DFT results

Cu2B2Se3S [C2]
functional: DFT-r2SCAN
remark: signs depend on the cell's orientation
r63: -0.69 pm/V
r12: 0.69 pm/V
r61: 0.60 pm/V
r52: -0.50 pm/V
r32: -0.33 pm/V
r43: -0.30 pm/V

NaCd4P3 [R-3m]
functional: DFT-r2SCAN
Fröhlich polaron constant α of conduction electrons: 0.452
binding energy of the electron polaron: 9.3 meV
electron polaron effective mass: 0.071 m_e
hole polaron coupling constant (Froehlich alpha): 1.08
binding energy E_pol of a hole polaron: 22 meV
polaron-renormalized hole effective mass: 0.60 m_e

Sr2CdZnO2S2 [P3m1], 300 K
functional: DFT-r2SCAN
κ_lat (a axis): 4.7 W/m·K
κph ∥ b: 4.7 W/m·K
lattice thermal conductivity along [001]: 3.1 W/m·K

KScTeSe [R3m], 300 K
functional: r2SCAN+rVV10
lattice thermal conductivity: 3.7 W/m·K
phonon thermal conductivity of the isotopically pure crystal: 3.7 W/m·K
κ_lat (grain size 100 nm): 3.0 W/m·K
lattice thermal diffusivity: 2.6 mm²/s
isochoric heat capacity per unit volume: 1.39 MJ/(m³ K)
heat-capacity-weighted anharmonic linewidth (% of frequency): 1.8

ZnBeTe2 [Pna2_1]
functional: r2SCAN and r2SCAN+rVV10
remark: signs depend on the cell's orientation
electronic contribution to the electro-optic coefficient r33: 2.50 pm/V
electronic contribution to the electro-optic coefficient r23: -0.86 pm/V
electronic contribution to the electro-optic coefficient r42: -0.85 pm/V
electronic contribution to the electro-optic coefficient r51: -0.78 pm/V
electronic contribution to the electro-optic coefficient r13: -0.80 pm/V

L21 ScNi2Al
functional: DFT-r2SCAN
energy below which phonons contribute half of the electrical resistivity at 77 K: 12 meV

Bi3SbO7 [P-1], positive charge carriers (holes)
functional: r2SCAN + SOC
thermopower S with 1e+18 carriers/cm³ at 600 K: 748 μV/K
thermopower S with 1e+19 carriers/cm³ at 600 K: 550 μV/K
thermopower S with 1e+20 carriers/cm³ at 600 K: 351 μV/K
thermopower S with 1e+21 carriers/cm³ at 600 K: 154 μV/K

β-molybdenum digermanide
functional: DFT-r2SCAN
average linear thermal expansion coefficient at 300 K: 9.4 ×10⁻⁶ K⁻¹
mean coefficient of linear thermal expansion from 300 to 1000 K: 10.0 ×10⁻⁶ K⁻¹
coefficient of thermal expansion at 300 K in the full quasiharmonic approximation: 9.9 ×10⁻⁶ K⁻¹
electronic part of the thermal expansion: 0.1 ×10⁻⁶ K⁻¹
Grüneisen parameter γ at 300 K: 1.90
isochoric temperature derivative of pressure at 300 K: 4.9 MPa/K

AgCr2Se4 [Fd-3m], 300 K
functional: DFT-r2SCAN
upper cut-off frequency enclosing 50% of the integrated spectral thermal conductivity κ(ω): 33 1/cm
upper cut-off frequency enclosing 90% of the integrated spectral thermal conductivity κ(ω): 103 1/cm

Nd3AgSiSe7 [P6_3], 300 K
functional: r2SCAN+rVV10
force from third-order IFCs as % of that from second-order IFCs at classical thermal displacements: 17
percentage contribution of four-phonon processes to the scattering of heat-carrying phonons: 7
off-diagonal contribution to lattice thermal conductivity in percent: 11

15R-carborundum, electron carriers
functional: r2SCAN + SOC
thermopower S with 1e+18 carriers/cm³ at 600 K: -560 μV/K
thermopower S with 1e+19 carriers/cm³ at 600 K: -363 μV/K
thermopower S with 1e+21 carriers/cm³ at 600 K: -51 μV/K

Y2MgMnO6 [P21/c]
functional: r2SCAN+U
rms atomic displacement of yttrium per Cartesian direction at 298 K: 0.065 angstrom
rms atomic displacement of magnesium per Cartesian direction at 298 K: 0.065 angstrom
rms atomic displacement of manganese per Cartesian direction at 298 K: 0.052 angstrom
rms atomic displacement of oxygen per Cartesian direction at 298 K: 0.072 angstrom